{"compound": "MgZnO2", "space_group": "P3m1", "system": "neutral Zn vacancy (site 2 of 2), 32-atom cell", "method": "GGA-PBE", "average outward displacement of the defect's nearest neighbors [Å]": 0.200, "maximum atomic displacement in the host lattice [Å]": 0.324}
{"compound": "KLaO6Ti2", "space_group": "Amm2", "system": "neutral Ti vacancy, 30-site supercell", "method": "GGA-PBE", "average outward displacement of the defect's nearest neighbors [Å]": 0.147, "maximum atomic displacement in the host lattice [Å]": 0.386}